With HSE06 with spin-orbit coupling, we obtain for OsAs4 [P21/c] a HSE06 band gap including spin–orbit coupling of 0.51 eV and an E_inv (HSE06, negative for inverted bands) of 0.72 eV.

Calculations on ordered Sn0.2Ge0.4Si0.4 [C2/m] with HSE06 with spin-orbit coupling yield a HSE06 band gap including spin–orbit coupling of 0.25 eV and an E_inv (HSE06, negative for inverted bands) of 0.41 eV.

Calculations on KPb12MoS14 [R-3] (spins: c) with HSE06 with spin-orbit coupling, spins along c yield a HSE06 band gap including spin–orbit coupling of 0.74 eV and an E_inv (HSE06, negative for inverted bands) of 0.76 eV.